Compound	Space group	System	Theory	Remark	Result
CaPd5	No. 191	after r2SCAN structural relaxation	HSE06	-	ρλ along the a axis at constant λ 13.2 ×10⁻¹⁶ Ω m²; c-axis ρ₀λ figure of merit in the constant-mean-free-path approximation 7.14 ×10⁻¹⁶ Ω m²; resistivity scaling figure of merit ρλ (constant-λ approximation, from orientation-averaged σ) 10.3 ×10⁻¹⁶ Ω m²
Nb3B3C	No. 63	r2SCAN cell and atomic positions, with b > a > c	LAK	-	ρλ along the a axis at constant λ 12.5 ×10⁻¹⁶ Ω m²; b-axis ρ₀λ figure of merit in the constant-mean-free-path approximation 39.5 ×10⁻¹⁶ Ω m²; c-axis ρ₀λ figure of merit in the constant-mean-free-path approximation 13.6 ×10⁻¹⁶ Ω m²; resistivity scaling figure of merit ρλ (constant-λ approximation, from orientation-averaged σ) 16.8 ×10⁻¹⁶ Ω m²
ScIr3Si7	No. 167	after r2SCAN structural relaxation	r2SCAN	its Fermi surface is small, so slight doping could change this greatly	ρλ along the a axis at constant λ 259 ×10⁻¹⁶ Ω m²; c-axis ρ₀λ figure of merit in the constant-mean-free-path approximation 372 ×10⁻¹⁶ Ω m²; resistivity scaling figure of merit ρλ (constant-λ approximation, from orientation-averaged σ) 288 ×10⁻¹⁶ Ω m²
CaCu2Sn2	C2/m	r2SCAN structure, axes b < c < a	LAK	-	resistivity scaling figure of merit ρλ (constant-λ approximation, from orientation-averaged σ) 14.9 ×10⁻¹⁶ Ω m²